Calculated properties

## Gd+Nb co-substituted ZrO2 with the tetragonal P42/nmc structure (cation-site fractions: 12.5% Gd, 12.5% Nb), fully relaxed, single Zr24Gd4Nb4O64 SQS
LDA results
remark: the same calculation in r2SCAN+rVV10 missed its lab check
relative energy with respect to the ferroelectric Pca2_1 phase: -34.7 meV per formula unit

## pseudomorphic Co on Au(110)
PBEsol results
remark: the same calculation in r2SCAN+rVV10 missed its lab check on wetting; includes a change of the substrate itself; a form with a torn or sheared substrate is lower
incremental formation energy per atom of layer 1 vs. unstrained bulk metal (negative values indicate wetting): 1.27 eV
Δγ = (EML/sub − E_sub − N E_bulk)/A: 1.73 J/m²
per-atom atomization energy of the first adsorbed monolayer, to free atoms and the bare substrate: 4.55 eV